DFT results

According to r2SCAN, Co2Pt2NiAl5 (Amm2) has a cell parameter a of 3.075 Å, a lattice parameter b of 4.089 Å, a c of 20.43 Å, a crystallographic density Dx of 9.073 g cm⁻³, an average nearest-neighbor distance of 2.488 Å and a mean Co–neighbor distance (8 nearest neighbors) of 2.514 Å.
According to r²SCAN+rVV10, HfMnO4 (P2/c) (remark: not the ground state; doubtful: it includes the strain energy of another functional's geometry) has an E_f of -2.9 eV atom⁻¹.